Calculated properties

Crystal  System  Method  Remark  Result
amorphous SiO$_2$ surface model (OH coverage = 4.1 nm⁻²)  band of the antisymmetric C-H stretch of CH2 bonded to C and N (2 modes per cell) at the reacting site after the step O-H* + SiMe3(NEt2) → O-SiMe2(NEt2)* + CH4, 1.5 nm² supercell  r2SCAN+rVV10  such values missed their lab check in r2SCAN+rVV10; one small patch, and a learned potential made the glass; the product may have lower forms  harmonic wave number of the lowest-energy mode in the band 3042 cm⁻¹; maximum harmonic wavenumber among the band's modes 3060 cm⁻¹
bare Mo(110) surface  band of the antisymmetric C-H stretch of CH3 bonded to Pt (2 modes per cell) at the reacting site after the step Pt(MeCp)Me3 → Pt(MeCp)Me2* + Me*, 1.1 nm² supercell  r2SCAN+rVV10  such values missed their lab check in r2SCAN+rVV10; other bonds also changed, which the equation doesn't show; the product may have lower forms  harmonic wave number of the lowest-energy mode in the band 3078 cm⁻¹; maximum harmonic wavenumber among the band's modes 3108 cm⁻¹
β-Si3N4(0001) with 6.0 NH2 and 6.0 NH per nm²  band of the Si-N stretch of NH2 bonded to Hf and Si (mixed with the Si-N stretch of NH bonded to Hf and Si; symmetric Si-N stretch of N bonded to Hf and two Si; the higher in wavenumber of 2 such; 2 modes per cell) at the reacting site after the step N-H* + N-HfCl3* → (N)2HfCl2* + HCl (earlier: HfCl4 binds at N-H and loses Cl as HCl), 1.5 nm² cell  r2SCAN+rVV10  such values missed their lab check in r2SCAN+rVV10; the product may have lower forms  harmonic wave number of the lowest-energy mode in the band 810 cm⁻¹; maximum harmonic wavenumber among the band's modes 823 cm⁻¹; harmonic wavenumber for polarization perpendicular to the surface 822 cm⁻¹; harmonic IR band position for light polarized parallel to the surface 817 cm⁻¹
otherwise H-covered Si(111)  band of the bend of SiH bonded to three Si (4 modes per cell) at the reacting site after the step SiHCl3(g) → SiHCl2* + Cl* (at two neighbouring top atoms (bare Si and bare Si)), 1.2 nm² cell  r2SCAN+rVV10  the product may have lower forms  harmonic wave number of the lowest-energy mode in the band 616 cm⁻¹; maximum harmonic wavenumber among the band's modes 640 cm⁻¹
hydroxylated α-Al$_2$O$_3$(0001) with a bridging OH density of 15.3 nm⁻²  band of the umbrella of CH3 bonded to Al (2 modes per cell) at the reacting site after the step O-SiMe3* + AlMe3 → O-AlMe2* + SiMe4 (earlier: SiMe3(NMe2) binds at O-H and loses NMe2 as HNMe2), 1.4 nm² supercell  r2SCAN+rVV10  such values missed their lab check in r2SCAN+rVV10; the product may have lower forms  harmonic wave number of the lowest-energy mode in the band 1208 cm⁻¹; maximum harmonic wavenumber among the band's modes 1221 cm⁻¹; harmonic wavenumber for polarization perpendicular to the surface 1220 cm⁻¹; harmonic IR band position for light polarized parallel to the surface 1209 cm⁻¹
bare Ru(0001) surface  band of the C-H stretch of CH3 bonded to N (the lower in wavenumber of 2 such; 2 modes per cell) at the reacting site before the step NMe2* → NMe* + CH3* (earlier: NMe2 is adsorbed alone), 1.0 nm² supercell  r2SCAN+rVV10  such values missed their lab check in r2SCAN+rVV10  harmonic wave number of the lowest-energy mode in the band 2775 cm⁻¹; maximum harmonic wavenumber among the band's modes 2808 cm⁻¹
aminated monoclinic HfO2(001), with 3.8 bridging NH2 and 3.8 bridging OH per nm²  band of the bend of OH bonded to two Hf (the 3rd highest in wavenumber of 3 such; 2 modes per cell) at the reacting site after the step N-H* + HfCl4 → N-HfCl3* + HCl, 1.1 nm² cell  r2SCAN+rVV10  such values missed their lab check in r2SCAN+rVV10; the product may have lower forms  harmonic wave number of the lowest-energy mode in the band 869 cm⁻¹; maximum harmonic wavenumber among the band's modes 879 cm⁻¹